- monoclinic LiAuP$_2$ (space group Cm, monoclinic): DFT-PBEsol shear modulus (Hill average) 20.49 GPa, Young's modulus (Hill average) 51.70 GPa, Poisson's ratio (Hill average) 0.262, longitudinal speed of sound in a polycrystal 3.226 km/s, transverse speed of sound in a polycrystal 1.833 km/s, elastic Debye temperature 231.1 K